At the rev-vdW-DF2 level, CHNH* dissociation to CNH* + H* at the (111) surface of iridium (remark: this method missed its lab check) shows a reaction barrier measured from the adsorbed reactant of 0.95 eV.